Calculated properties

We ran r2SCAN-D4//ωB97X-D3(BJ) on the gas-phase adduct of Ru(CO)4 with H2S preceding oxidative addition to form RuH(SH)(CO)4 (singlet) (remark: not checked against measurements) and found that its enthalpy change from the free reactants at 298 K is -70.6 kJ/mol.
When the product adduct in the gas-phase ligand-exchange reaction of IrCl3 with AlH(CH3)2 to give IrHCl2 and Al(CH3)2Cl (triplet) is calculated with ωB97M-V//ωB97X-D3(BJ) (remark: not checked against measurements; strong spin-orbit coupling is left out), the enthalpy change from the free reactants at 298 K is -323.6 kJ/mol.
We ran PW6B95-D3(BJ)//ωB97X-D3(BJ) on the product adduct in the gas-phase ligand-exchange reaction of WH3Cl2 with AlH3 to give WH4Cl and AlH2Cl (doublet) (remark: not checked against measurements; strong spin-orbit coupling is left out) and found that its enthalpy change from the free reactants at 298 K is -197.1 kJ/mol.
We ran PW6B95-D3(BJ)//ωB97X-D3(BJ) on the product-complex minimum on the gas-phase potential energy surface for the protolysis Pt(NH2)3F3 + NH3 → Pt(NH2)4F2 + HF (singlet) (remark: not checked against measurements; spin-contaminated) and found that its enthalpy change from the free reactants at 298 K is -54.5 kJ/mol.